{"formula": "zinc-blende SiGe", "sg": "F-43m, No. 216", "xc": "GFN1-xTB (tight binding)", "longitudinal speed of sound in a polycrystal [km/s]": 5.958, "transverse speed of sound in a polycrystal [km/s]": 3.284, "elastic Debye temperature [K]": 382.4}